Computed values

We ran r²SCAN+D3(BJ) on rhombohedral Ag2IrCl6 (R-3, #148) and found that its bulk modulus is 23 GPa.
We ran SevenNet-l3i5 (machine-learned potential) on tetragonal In2CS (I-42d, #122) and found that its bulk modulus is 83 GPa.
We ran DFT-PBEsol on cubic Ba3GeO5 (P-43m, #215) and found that its bulk modulus is 78 GPa.
When orthorhombic NbWAl2Rh2 (Imm2, #44) is calculated with DFT-PBEsol, the bulk modulus is 228 GPa.
When TiTa2Mo (F-43m) is calculated with DFT-r2SCAN, the bulk modulus is 191 GPa.
We ran DFT-PBEsol on VNiSb (P63/mmc) and found that its bulk modulus is 165 GPa.
We ran PET-OMat-S (machine-learned potential) on tetragonal MgNi5Sn (P4/mmm, #123) (at the lattice parameters of MgPd5Sn) and found that its bulk modulus is 27 GPa.
We ran DFT-r2SCAN on trigonal Ta2W4C3N3 (P3m1, #156) and found that its bulk modulus is 377 GPa.
When rhombohedral PdAg2Sn4 (R-3m, #166) is calculated with PET-OMat-S (machine-learned potential), the bulk modulus is 56 GPa.
When rhombohedral MnAl2GeO6 (R3, #146) (at the lattice parameters of MnAl2SnO6) is calculated with MACE-MPA-0 (machine-learned potential), the bulk modulus is 149 GPa.
We ran PET-OMAD-S (machine-learned potential) on tetragonal Ta5W2 (I4/mmm, #139) and found that its bulk modulus is 203 GPa.
We ran DFT-PBEsol on cubic Mg2Cu (Fm-3m, #225) and found that its bulk modulus is 49 GPa.
When Co2Ni3PtGe6 (Pm) is calculated with MACE-MPA-0 (machine-learned potential), the bulk modulus is 137 GPa.
When TlPtBiO6 (P312) is calculated with MACE-MPA-0 (machine-learned potential), the bulk modulus is 85 GPa.
We ran DFT-HSE06 on tetragonal La2TiZnAs2O2 (P-4m2, #115) and found that its bulk modulus is 82 GPa.
When AuSn2Sb3 (Cc) is calculated with PET-OMat-S (machine-learned potential), the bulk modulus is 40 GPa.
We ran DFT-PBEsol on orthorhombic Ta3SiC (Cmcm, #63) and found that its bulk modulus is 255 GPa.
When rhombohedral LiLuTe2 (R-3m, #166) is calculated with PET-OMAD-S+D3(BJ) (machine-learned potential), the bulk modulus is 43 GPa.
We ran DFT-PBEsol on tetragonal Cu2AlBSe4 (I-4, #82) and found that its bulk modulus is 85 GPa.
When cubic ZrCo7 (Fm-3m, #225) (at the lattice parameters of ZrIr7) is calculated with DFT-PBEsol, the bulk modulus is 54 GPa.
We ran MACE-MPA-0 (machine-learned potential) on tetragonal Hf2ZrNi4Sb4 (I-42m, #121) and found that its bulk modulus is 118 GPa.
When La2Mn3ZnSi4 (P-4m2) is calculated with SevenNet-l3i5 (machine-learned potential), the bulk modulus is 91 GPa.
When tetragonal Ca2NiO3F (P4/nmm, #129) is calculated with PET-OMat-S (machine-learned potential), the bulk modulus is 103 GPa.
When CoPd (Pmma) (at 20 GPa) is calculated with DFT-HSE06, the bulk modulus is 233 GPa.
We ran PET-OMAD-S (machine-learned potential) on monoclinic ordered Pd2Al1.5Ga1.5 (Pm, #6) (Pm-type order, 61% pairs of dissimilar atoms) and found that its bulk modulus is 125 GPa.
We ran DFT-r2SCAN on tetragonal UFe4C4 (I4/m, #87) (remark: doubtful: the cell is unstable against strain in DFT) and found that its bulk modulus is 203 GPa.
When trigonal Ru7Mn3 (P3m1, #156) is calculated with PET-OMat-S (machine-learned potential), the bulk modulus is 295 GPa.
When hexagonal MoC (P63/mmc, #194) is calculated with DFT-r2SCAN, the bulk modulus is 286 GPa.
We ran MACE-MPA-0 (machine-learned potential) on trigonal Zr2PdAu3Al2 (P3m1, #156) and found that its bulk modulus is 133 GPa.
We ran rVV10 on BaSrTl4Te4 (P2/m) and found that its bulk modulus is 25 GPa.
We ran PET-MAD-S 1.6 (machine-learned potential) on orthorhombic Pd2AgSn (Pmmm, #47) and found that its bulk modulus is 114 GPa.
We ran MACE-MPA-0 (machine-learned potential) on orthorhombic LaPt2P (Cmmm, #65) and found that its bulk modulus is 129 GPa.